According to transition-state theory on PBE0-D3(BJ), the gas-phase reaction Mo(OEt)6 → Mo(OH)(OEt)5 + C2H4 (remark: not checked against measurements) has a log10 k∞ (s⁻¹) at 200 °C of -14.3, a log10 k∞ (s⁻¹) at 300 °C of -9.4 and a log10 k∞ (s⁻¹) at 400 °C of -5.9. At the a collision-limit estimate on ωB97M-V//PBE0-D3(BJ) level, the gas-phase reaction InMe2I → InMeI + Me (remark: not checked against measurements) shows a log10 of an upper bound on the high-pressure rate constant in s⁻¹ at 200 °C of -10.6, a log10 of an upper bound on the high-pressure rate constant in s⁻¹ at 300 °C of -5.6 and a log10 of an upper bound on the high-pressure rate constant in s⁻¹ at 400 °C of -2.0.